DFT results

compound & symmetry & system & method & remark & result \\
\hline
Ba3Er2Cu2PtO10 & C2/m & (11-1) surface, ending in O over BaCu, from the bulk band edges & DFT-r2SCAN & 4f levels left out & IP 4.2 eV \\
ZrO2 & P42/nmc & Ca on Zr's site & DFT-HSE06 & further charges may be stable & (2-/0) transition level above the valence band 1.40 eV; (2-/0) transition level below the conduction band 4.31 eV \\